Calculations on a wurtzite AlN(0001) thin-film capacitor with its top and bottom Pt(111) electrodes shorted together (8 cation planes thick, fcc Pt strained to fit the film, abrupt single-domain model, with 1 N added for each outermost cation at its top interface, polarized away from the top interface) with PBEsol with a finer k-mesh on r2SCAN+rVV10 geometries (remark: not checked against measurements; an electrode reconstructed; an electrode reconstructed in the reference capacitor; includes any change in the interface's reconstruction) yield an energy change on adding nitrogen to the stoichiometric interface from N2 at 0 K, no correction applied of 1.31 eV per N added.

With RPBE on r2SCAN+rVV10 geometries, we obtain for a polar Pca2_1 ZrO2(001) slab between the Ti faces of two TiN(111) electrodes shorted together (8 cation planes thick, rock-salt TiN strained to fit the film, abrupt single-domain model, polarization counted from cubic fluorite, with 1/2 N added for each outermost cation at its top interface, polarized away from the top interface) (remark: not checked against measurements; includes any change in the interface's reconstruction) an energy change on adding nitrogen to the stoichiometric interface from N2 at 0 K, no correction applied of -2.87 eV per N added.